Calculated properties

According to PBEsol ΔSCF on r2SCAN geometries, the Ge_Zr–Ta_Zr center in monoclinic ZrO2 (charge +1, atom: Ta with 7 O at 1.94 to 2.28 Å, part of the defect) (remark: such values missed their lab check, which had only other elements; the frozen core may make Ta's shifts 10 to 20% too large) has a Ta 4f BE shift referenced to the tantalum-on-zirconium defect with charge +1 of -0.21 eV.
According to PBEsol ΔSCF on r2SCAN geometries, the Ta_Hf–O_i center in ordered Hf0.5Zr0.5O2 (Pc) (polar orthorhombic phase, Hf and Zr in alternate (001) planes, charge +1, on the O site with 2 Zr at 2.04 to 2.16 Å and 1 Hf at 2.13 Å, atom: Ta with 7 O at 1.94 to 2.18 Å, part of the defect) (remark: such values missed their lab check, which had only other elements; the frozen core may make Ta's shifts 10 to 20% too large) has a Ta 4f BE shift referenced to the tantalum-on-hafnium defect with charge +1 of -0.10 eV.
At the r2SCAN ΔSCF level, a Ta atom (bonded to 5 C at 2.15 to 2.29 Å; 2.4 Å from the defect's centre; 4.4 Å into the electrode from the electrode's outer plane) at a C vacancy (4.4 Å into the electrode from the electrode's outer plane) in a stack of monoclinic-phase HfO2(001) capacitor with TaC(001) electrodes (remark: atoms' shifts narrowly missed their lab check; one small model of the interface; the stack has a lower, rebuilt form) shows a Ta 4f CLS vs. the same atom with the defect absent of -0.23 eV.
At the LAK ΔSCF on r2SCAN geometries level, a Ta atom (bonded to 1 H at 1.91 Å, 5 N at 2.08 to 2.48 Å and 1 Ta at 2.84 Å; bonded to the added H; in the electrode's outer plane) at interstitial H (1.8 Å into the monoclinic HfO2(001) from the electrode's outer plane) in a stack of monoclinic-phase HfO2(001) capacitor with TaN(001) electrodes (remark: atoms' shifts narrowly missed their lab check; one small model of the interface; the stack has a lower, rebuilt form) shows a Ta 4f CLS vs. the same atom with the defect absent of -0.06 eV.